Calculations on an O atom (bonded to 1 In and 2 Zn; 3.62 Å from the defect) at an O vacancy holding two H (charge +2; as one H on metal and a hydroxyl; the missing O was bonded to 1 In and 2 Zn; nearest metals Zn at 1.9 Å, Zn at 2.0 Å, In at 2.2 Å, Zn at 2.7 Å and Zn at 3.1 Å) in amorphous 5:1:6 indium-gallium-zinc oxide with DFT-r2SCAN (remark: such values missed their lab check; a learned potential made the glass) yield a quadrupole coupling C_Q of ¹⁷O of 4.16 MHz and a field-gradient asymmetry η of 0.66.